{"formula": "PaOSeI", "sg": "R3m, rhombohedral", "xc": "r2SCAN+rVV10", "average Bader volume of Pa [Å³]": 17.5, "average Bader volume of O [Å³]": 10.8, "average Bader volume of Se [Å³]": 31.1, "average Bader volume of I [Å³]": 37.6}
{"formula": "Y2CoRu3Si4", "sg": "P-4m2", "xc": "r2SCAN", "average Bader volume of Y [Å³]": 14.6, "average Bader volume of Co [Å³]": 14.4, "average Bader volume of Ru [Å³]": 19.6, "average Bader volume of Si [Å³]": 14.5}
{"formula": "Ca4HfNb3N8", "sg": "R-3m, rhombohedral", "xc": "r2SCAN", "average Bader volume of Ca [Å³]": 11.2, "average Bader volume of Hf [Å³]": 10.6, "average Bader volume of Nb [Å³]": 10.9, "average Bader volume of N [Å³]": 13.6}
{"formula": "Y3MgPd2CuAl2", "sg": "Amm2, orthorhombic", "xc": "r2SCAN", "average Bader volume of Y [Å³]": 16.1, "average Bader volume of Mg [Å³]": 8.1, "average Bader volume of Pd [Å³]": 30.8, "average Bader volume of Cu [Å³]": 28.4, "average Bader volume of Al [Å³]": 17.5}
{"formula": "Tl3AsS3", "sg": "R3m, rhombohedral", "xc": "r2SCAN+rVV10", "average Bader volume of Tl [Å³]": 28.7, "average Bader volume of As [Å³]": 19.5, "average Bader volume of S [Å³]": 26.5}
{"formula": "Na8TiP4", "sg": "Fd-3m, cubic", "xc": "r2SCAN", "average Bader volume of Na [Å³]": 10.9, "average Bader volume of Ti [Å³]": 11.1, "average Bader volume of P [Å³]": 50.1}
{"formula": "AgCuTiTe3", "sg": "C2/m, monoclinic", "xc": "r2SCAN+rVV10", "average Bader volume of Ag [Å³]": 21.5, "average Bader volume of Cu [Å³]": 14.8, "average Bader volume of Ti [Å³]": 11.3, "average Bader volume of Te [Å³]": 33.2}
{"formula": "BaCr3(BO3)4", "sg": "R32, rhombohedral", "xc": "r2SCAN+U", "average Bader volume of Ba [Å³]": 20.5, "average Bader volume of Cr [Å³]": 7.6, "average Bader volume of B [Å³]": 1.5, "average Bader volume of O [Å³]": 12.9}
{"formula": "C20H18N8NiS4", "sg": "P-1, triclinic", "xc": "r2SCAN+rVV10", "average Bader volume of Ni [Å³]": 13.3, "average Bader volume of C [Å³]": 10.2, "average Bader volume of N [Å³]": 17.6, "average Bader volume of H [Å³]": 5.6, "average Bader volume of S [Å³]": 26.7}
{"formula": "alpha-PbO2-type MnF2", "xc": "r2SCAN+U", "average Bader volume of Mn [Å³]": 10.1, "average Bader volume of F [Å³]": 14.3}
{"formula": "In2TiTa2S6", "sg": "C2/m", "xc": "r2SCAN", "average Bader volume of In [Å³]": 29.6, "average Bader volume of Ti [Å³]": 9.0, "average Bader volume of Ta [Å³]": 12.7, "average Bader volume of S [Å³]": 24.8}
{"formula": "zircon-type HfSiO4", "xc": "r2SCAN", "average Bader volume of Hf [Å³]": 9.4, "average Bader volume of Si [Å³]": 2.8, "average Bader volume of O [Å³]": 13.1}
{"formula": "ScHf3Fe8", "sg": "R3m, rhombohedral", "xc": "r2SCAN", "average Bader volume of Sc [Å³]": 10.6, "average Bader volume of Hf [Å³]": 14.7, "average Bader volume of Fe [Å³]": 14.9}
{"formula": "FeV6Sb3O24", "sg": "R3, rhombohedral", "xc": "r2SCAN+U", "average Bader volume of Fe [Å³]": 7.5, "average Bader volume of V [Å³]": 7.6, "average Bader volume of Sb [Å³]": 8.7, "average Bader volume of O [Å³]": 17.0}
{"formula": "BaTaSe3", "sg": "P63/mmc, hexagonal", "xc": "r2SCAN+rVV10", "average Bader volume of Ba [Å³]": 27.4, "average Bader volume of Ta [Å³]": 13.3, "average Bader volume of Se [Å³]": 29.9}
{"formula": "LaNi3Rh2", "sg": "Cmmm, orthorhombic", "xc": "r2SCAN", "average Bader volume of La [Å³]": 19.4, "average Bader volume of Ni [Å³]": 12.3, "average Bader volume of Rh [Å³]": 17.6}
{"formula": "Rh5Ir7", "sg": "C2/m, monoclinic", "xc": "r2SCAN", "average Bader volume of Rh [Å³]": 13.1, "average Bader volume of Ir [Å³]": 14.6}
{"formula": "BaSr2Zn2", "sg": "P4/mbm, tetragonal", "xc": "r2SCAN", "average Bader volume of Ba [Å³]": 44.4, "average Bader volume of Sr [Å³]": 26.6, "average Bader volume of Zn [Å³]": 42.5}
{"formula": "HfCo2Zn", "sg": "Fm-3m, cubic", "xc": "r2SCAN", "average Bader volume of Hf [Å³]": 12.9, "average Bader volume of Co [Å³]": 14.3, "average Bader volume of Zn [Å³]": 12.7}
{"formula": "CuZn3", "sg": "P63/mmc, hexagonal", "xc": "r2SCAN", "average Bader volume of Cu [Å³]": 13.2, "average Bader volume of Zn [Å³]": 13.1}
{"formula": "CeNiV2O8", "sg": "P-3m1, trigonal", "xc": "r2SCAN+U", "average Bader volume of Ce [Å³]": 16.8, "average Bader volume of Ni [Å³]": 9.0, "average Bader volume of V [Å³]": 7.8, "average Bader volume of O [Å³]": 15.7}
{"formula": "HgGe2I4", "sg": "R-3m, rhombohedral", "xc": "r2SCAN+rVV10", "average Bader volume of Hg [Å³]": 43.0, "average Bader volume of Ge [Å³]": 19.1, "average Bader volume of I [Å³]": 42.2}
{"formula": "AlSiAsSe", "sg": "P3m1", "xc": "r2SCAN+rVV10", "average Bader volume of Al [Å³]": 7.2, "average Bader volume of Si [Å³]": 20.9, "average Bader volume of As [Å³]": 31.4, "average Bader volume of Se [Å³]": 36.6}
{"formula": "Mn4Ni15Zn", "sg": "P4/mmm, tetragonal", "xc": "r2SCAN", "average Bader volume of Mn [Å³]": 10.0, "average Bader volume of Ni [Å³]": 11.5, "average Bader volume of Zn [Å³]": 10.4}